| formula | symmetry | case | method | remark | result |
|---|---|---|---|---|---|
| Sn2S3Se | P3m1 | at 4 GPa | PBE+D3(BJ) | doubtful | average high-frequency dielectric constant 11.13 |
| Ti2Si3C3Sn2 | R3m | - | DFT (LDA) | doubtful: it includes the strain energy of another functional's geometry | formation energy from the elements 0.36 eV/atom |
| CoAlCu2 | P4mm | lattice parameters set to CoNiCu2 values | DFT-PBEsol | - | magnetic moment per atom 0.13 μB per atom |
| HfSSe | P3m1 | - | rev-vdW-DF2 | - | calculated Eg 0.71 eV |